pristine Co(0001), surface Co atom (bonded to 9 Co, and to C of the adsorbate; 0.1 Å above the adsorbate-free surface's top heavy atom) beside reacted MgCp2 (split into C5H5Mg (on Co) and C5H5 (on Co)), coverage 1.19 × 10¹⁴ cm⁻²
functional: r²SCAN ΔSCF on r²SCAN+rVV10 geometries
remark: its lab check passed, but had no case like this; other products may be lower; about the mean of a spin-split line
binding energy offset of the cobalt 2p3/2 photoemission peak from the substrate's own peak: -0.04 eV
initial-state term of ΔE_B(Co 2p3/2) relative to the substrate line: -0.05 eV
screening component of the substrate-referenced cobalt 2p3/2 binding-energy shift: 0.01 eV

pristine CoSi₂(111) terminated by a complete Si–Co–Si triple layer, surface Co atom (bonded to H and 7 Si; 0.5 Å below the adsorbate-free surface's top heavy atom) beside adsorbed atomic H, coverage 0.91 × 10¹⁴ cm⁻²
functional: PBEsol ΔSCF on r²SCAN+rVV10 geometries
remark: its lab check passed, but had no case like this
binding energy offset of the cobalt 2p3/2 photoemission peak from the substrate's own peak: -0.13 eV

clean NiSi(010) surface (indexed in Pnma with b as the shortest axis), Co atom (bonded to 4 C, and to 2 Si and 2 Ni of the surface) of intact adsorbed CoCp(CO)2, coverage 0.89 × 10¹⁴ cm⁻²
functional: r²SCAN ΔSCF on r²SCAN+rVV10 geometries
remark: not checked against measurements; the thin slab distorts; the surface is metastable, as it has a lower form; partly dissociated, with a bond stretched by over 18%; a bond of the surface opens; less sure for a transition metal in a compound
core-level Co 2p3/2 binding-energy shift (relative to Co bonded to 7 C in gaseous CoCp(CO)2, after adding the adsorbate-free surface's work function): -2.95 eV
initial-state part of the Co 2p3/2 shift (relative to Co bonded to 7 C in gaseous CoCp(CO)2, after adding the adsorbate-free surface's work function): 0.01 eV
final-state (screening) part of the Co 2p3/2 shift (relative to Co bonded to 7 C in gaseous CoCp(CO)2, after adding the adsorbate-free surface's work function): -2.96 eV